Computed values

compound & system & functional & remark & initial-state O 1s binding-energy shift (relative to its element's mean in the defect-free film) [eV] & initial-state O 1s binding-energy shift (relative to the same atom without the defect) [eV] \\
\hline
indium gallium oxide (amorphous, 1 In per 2 Ga) & O atom (bonded to 2 In and 1 Ga; 2.36 Å from the defect) at interstitial H (charge -1; as a hydroxyl; nearest metals Ga at 2.3 Å, In at 2.5 Å, In at 2.5 Å, In at 2.8 Å and Ga at 3.1 Å) & r2SCAN & not checked against measurements; a learned potential made the glass; metals trap two of the electrons, and in HSE06 such forms are almost never as stable as charge +1; includes a lasting rearrangement of the glass; without the cell's charged background, about 0.2 eV higher per unit of positive charge; with the core hole its sign may differ & -0.42 & 0.47 \\
gallium zinc oxide (amorphous, 1 Ga per 5 Zn) & O atom (bonded to 2 Ga and 2 Zn; 2.78 Å from the defect) at an O vacancy holding two H (charge +2; as one H on metal and a hydroxyl; the missing O was bonded to 4 Zn; nearest metals Zn at 1.9 Å, Zn at 2.0 Å, Zn at 2.4 Å, Zn at 2.7 Å and Zn at 3.5 Å) & r2SCAN & not checked against measurements; a learned potential made the glass; without the cell's charged background, about 0.2 eV higher per unit of positive charge; with the core hole its sign may differ & 0.35 & 0.18 \\
amorphous indium gallium zinc oxide with an atomic ratio of In:Ga:Zn = 2:3:1 & O atom (bonded to 1 In, 1 Ga and 2 Zn; to 1 In, 1 Ga and 1 Zn without the defect; 3.96 Å from the defect) at interstitial H (charge +1; as a hydroxyl; nearest metals Ga at 2.3 Å, In at 2.6 Å, In at 2.7 Å, In at 2.9 Å and In at 2.9 Å) & r2SCAN & not checked against measurements; a learned potential made the glass; without the cell's charged background, about 0.2 eV higher per unit of positive charge; with the core hole its sign may differ & 0.16 & -0.10 \\
indium zinc oxide (amorphous, 1 In per 2 Zn) & O atom (bonded to 1 In and 2 Zn; to 1 In and 3 Zn without the defect; 2.98 Å from the defect) at interstitial H (charge -1; as a hydroxyl; nearest metals Zn at 2.5 Å, Zn at 2.7 Å, In at 2.8 Å, Zn at 2.8 Å and In at 3.1 Å) & r2SCAN & not checked against measurements; a learned potential made the glass; it may ionize in a larger cell; metals trap two of the electrons, and in HSE06 such forms are almost never as stable as charge +1; includes a lasting rearrangement of the glass; without the cell's charged background, about 0.2 eV higher per unit of positive charge; with the core hole its sign may differ & -0.53 & -0.50 \\
indium gallium oxide (amorphous, 1 In per 5 Ga) & O atom (bonded to 3 Ga; 3.27 Å from the defect) at an O vacancy holding one H (charge +1; as H on metal; the missing O was bonded to 1 In and 2 Ga; nearest metals Ga at 1.7 Å, Ga at 1.8 Å, In at 2.6 Å, Ga at 3.3 Å and In at 3.7 Å) & r2SCAN & not checked against measurements; a learned potential made the glass; without the cell's charged background, about 0.2 eV higher per unit of positive charge; with the core hole its sign may differ & -0.04 & 0.13 \\
amorphous InGaZnO4 (cooled at 3 K/ps) & O atom (bonded to 3 In and 1 Ga; 3.10 Å from the defect) at interstitial H (charge +1; as a hydroxyl; nearest metals In at 2.6 Å, In at 2.6 Å, In at 2.6 Å, Zn at 2.7 Å and Zn at 3.0 Å) & r2SCAN & not checked against measurements; a learned potential made the glass; without the cell's charged background, about 0.2 eV higher per unit of positive charge; with the core hole its sign may differ & 0.47 & -0.01 \\
amorphous In-Ga oxide (In:Ga = 2:1) & O atom (bonded to 3 In and 1 Ga; 2.75 Å from the defect) at interstitial H (charge -1; as H on metal; nearest metals In at 2.0 Å, In at 2.0 Å, Ga at 3.0 Å, Ga at 3.2 Å and In at 3.5 Å) & r2SCAN & not checked against measurements; a learned potential made the glass; usually not the lowest form at this charge; includes a lasting rearrangement of the glass; without the cell's charged background, about 0.2 eV higher per unit of positive charge; with the core hole its sign may differ & -0.23 & -0.12 \\
amorphous indium gallium zinc oxide with an atomic ratio of In:Ga:Zn = 3:2:1 & O atom (of a hydroxyl; neighbours Ga at 1.96 Å (which has 5 O), Ga at 1.98 Å (3 O), In at 2.42 Å (5 O); H at 1.019 Å; 1.02 Å from the defect) at interstitial H (charge -1; as a hydroxyl; nearest metals Ga at 2.3 Å, In at 2.5 Å, Ga at 2.5 Å, In at 2.6 Å and In at 2.9 Å) & r2SCAN & not checked against measurements; a learned potential made the glass; metals trap two of the electrons, and in HSE06 such forms are almost never as stable as charge +1; includes a lasting rearrangement of the glass; without the cell's charged background, about 0.2 eV higher per unit of positive charge; with the core hole its sign may differ & 0.79 & 1.21 \\
amorphous Ga-Zn oxide (Ga:Zn = 1:1) & O atom (bonded to 1 Ga and 2 Zn; 3.18 Å from the defect) at an O vacancy holding one H (charge -1; as H on metal; the missing O was bonded to 1 Ga and 2 Zn; nearest metals Ga at 1.7 Å, Zn at 2.0 Å, Zn at 2.3 Å, Zn at 2.8 Å and Ga at 3.6 Å) & r2SCAN & not checked against measurements; a learned potential made the glass; it may ionize in a larger cell; metals trap two of the electrons; without the cell's charged background, about 0.2 eV higher per unit of positive charge; with the core hole its sign may differ & -0.47 & 0.48 \\
indium zinc oxide (amorphous, 5 In per 1 Zn) & O atom (bonded to 3 In and 1 Zn; 3.72 Å from the defect) at interstitial H (charge -1; as a hydroxyl; nearest metals Zn at 2.4 Å, Zn at 2.4 Å, Zn at 2.5 Å, In at 2.5 Å and In at 3.1 Å) & r2SCAN & not checked against measurements; a learned potential made the glass; metals trap two of the electrons, and in HSE06 such forms are almost never as stable as charge +1; includes a lasting rearrangement of the glass; without the cell's charged background, about 0.2 eV higher per unit of positive charge; with the core hole its sign may differ & 0.27 & 0.04 \\
indium zinc oxide (amorphous, 1 In per 3 Zn) & O atom (bonded to 4 Zn; 3.71 Å from the defect) at interstitial H (charge -1; as H on metal; nearest metals Zn at 1.6 Å, Zn at 2.4 Å, Zn at 2.4 Å, Zn at 2.7 Å and Zn at 3.2 Å) & r2SCAN & not checked against measurements; a learned potential made the glass; usually not the lowest form at this charge; includes a lasting rearrangement of the glass; without the cell's charged background, about 0.2 eV higher per unit of positive charge; with the core hole its sign may differ & 0.18 & -0.02 \\
amorphous indium gallium zinc oxide with an atomic ratio of In:Ga:Zn = 4:1:1 & O atom (bonded to 3 In and 1 Ga; 2.39 Å from the defect) at interstitial H (charge -1; as a hydroxyl; nearest metals In at 2.6 Å, In at 2.7 Å, In at 2.8 Å, Zn at 3.2 Å and In at 3.2 Å) & r2SCAN & not checked against measurements; a learned potential made the glass; it may ionize in a larger cell; metals trap two of the electrons, and in HSE06 such forms are almost never as stable as charge +1; without the cell's charged background, about 0.2 eV higher per unit of positive charge; with the core hole its sign may differ & 0.00 & -0.18 \\
amorphous In-Ga-Zn oxide (In:Ga:Zn = 2:1:2) & O atom (bonded to 2 In and 2 Zn; 3.79 Å from the defect) at interstitial H (charge -1; as a hydroxyl; nearest metals In at 2.6 Å, Zn at 2.6 Å, Zn at 2.6 Å, In at 2.7 Å and In at 2.8 Å) & r2SCAN & not checked against measurements; a learned potential made the glass; it may ionize in a larger cell; metals trap two of the electrons, and in HSE06 such forms are almost never as stable as charge +1; without the cell's charged background, about 0.2 eV higher per unit of positive charge; with the core hole its sign may differ & 0.15 & -0.08 \\
Ga2O3 with an amorphous structure & O atom (bonded to 3 Ga; 3.43 Å from the defect) at interstitial H (charge -1; as a hydroxyl; nearest metals Ga at 2.4 Å, Ga at 2.4 Å, Ga at 2.9 Å, Ga at 3.3 Å and Ga at 3.4 Å) & r2SCAN & not checked against measurements; a learned potential made the glass; metals trap two of the electrons; includes a lasting rearrangement of the glass; without the cell's charged background, about 0.2 eV higher per unit of positive charge; with the core hole its sign may differ & 0.30 & 0.09 \\
amorphous Ga-Zn oxide (Ga:Zn = 5:1) & O atom (bonded to 3 Ga; 2.31 Å from the defect) at an O vacancy holding two H (charge 0; as two H on metals; the missing O was bonded to 3 Ga; nearest metals Ga at 1.9 Å, Ga at 2.1 Å, Ga at 2.6 Å, Ga at 3.0 Å and Ga at 3.4 Å) & r2SCAN & not checked against measurements; a learned potential made the glass; with the core hole its sign may differ & 0.06 & 0.27 \\
indium zinc oxide (amorphous, 2 In per 1 Zn) & O atom (bonded to 3 In and 1 Zn; 3.57 Å from the defect) at an O vacancy (charge 0; the missing O was bonded to 1 In and 3 Zn; nearest metals Zn at 1.9 Å, In at 2.2 Å, Zn at 2.3 Å, Zn at 2.3 Å and In at 3.3 Å) & r2SCAN & not checked against measurements; a learned potential made the glass; includes a lasting rearrangement of the glass; with the core hole its sign may differ & 0.01 & -0.14 \\
amorphous indium gallium zinc oxide with an atomic ratio of In:Ga:Zn = 3:1:1 & O atom (bonded to 3 In; 2.97 Å from the defect) at an O vacancy holding one H (charge +1; as H on metal; the missing O was bonded to 1 In and 2 Ga; nearest metals Ga at 1.9 Å, Ga at 2.2 Å, In at 2.8 Å, In at 3.4 Å and In at 3.5 Å) & r2SCAN & not checked against measurements; a learned potential made the glass; without the cell's charged background, about 0.2 eV higher per unit of positive charge; with the core hole its sign may differ & -0.63 & 0.04 \\